Ir₄Ag₂Ni in Cm by r2SCAN meta-GGA -> ΔH_f 0.41 eV/atom
Bi₄Y₃Ca in P2/c by MACE-MPA-0 (machine-learned potential) -> ΔH_f -0.85 eV/atom
ordered Cd₀.₂₅Zn₀.₇₅Se in I4̄2m by DFT (PBEsol) -> ΔH_f -0.63 eV/atom
AlNi₃Te₄ in I4̄2m by r2SCAN meta-GGA -> ΔH_f -0.20 eV/atom
U3Ru2RhSn3 in P-6 by DFT-LDA (remark: doubtful: it includes the strain energy of another functional's geometry) -> ΔH_f -0.19 eV/atom
BeAs₂ in C2/c by SevenNet-0 (machine-learned potential) -> ΔH_f -0.19 eV/atom
Ir3PtCu4 in C2/m by TPSS (remark: doubtful: it includes the strain energy of another functional's geometry) -> ΔH_f 0.16 eV/atom
Pb₂SnCd₃As₃Sb₃ in Cm by PET-OMat-S (machine-learned potential) -> ΔH_f 0.01 eV/atom
HgGeS in P3m1 by r²SCAN+SOC (remark: doubtful: it includes the strain energy of another functional's geometry) -> ΔH_f -0.13 eV/atom
breyite (CaSiO3) in P-1 by r²SCAN+D3(BJ)-ATM -> ΔH_f -3.30 eV/atom; vs expt.: formation enthalpy = -1630 kJ/mol (wollastonite, 298 K, derived from reaction equilibria, phase equilibrium experiments)
Al₃IrLa in I4mm by HSE06 hybrid DFT (remark: doubtful: it includes the strain energy of another functional's geometry) -> ΔH_f -0.79 eV/atom
Zn₂AuPt₃ in P4/mmm by r²SCAN+SOC -> ΔH_f -0.39 eV/atom
Cu₂GdGe₂ in I4/mmm by HSE06 hybrid DFT (remark: doubtful: it includes the strain energy of another functional's geometry) -> ΔH_f -0.55 eV/atom
Zn₂CdSTeSe in Cm by vdW-DF-C09 -> ΔH_f -0.54 eV/atom
Al₂Zn₃Ag₃ in C2/m by MACE-MPA-0 (machine-learned potential) -> ΔH_f -0.01 eV/atom
Ag₈Rh in I4/mmm by DFT (PBEsol) -> ΔH_f 0.09 eV/atom
Au2AlGaGe2Se8 in C2 by r2SCAN meta-GGA -> ΔH_f -0.43 eV/atom
Ga₂Ir₂La in P4/nmm by optB86b-vdW (remark: doubtful: it includes the strain energy of another functional's geometry) -> ΔH_f -0.75 eV/atom
Sr₂TeBr₂ in R3̄m, 2D form, 1-layer slab by SevenNet-l3i5+D3(BJ) (machine-learned potential) -> ΔH_f -2.06 eV/atom
Co3NiPt4 in P1 by r2SCAN meta-GGA -> ΔH_f -0.11 eV/atom
CuGa₃Os₄La₂C₂ in I4mm by PET-MAD-S 1.6 (machine-learned potential) -> ΔH_f -0.26 eV/atom
Au8CuGe2 in C2/m by DFT (PBEsol) -> ΔH_f 0.03 eV/atom
Ni₂Ti₂Zr₃Hf in I4mm by r2SCAN meta-GGA -> ΔH_f -0.17 eV/atom
tetragonal Ru₂Ge₃ by DFT (PBEsol) -> ΔH_f -0.40 eV/atom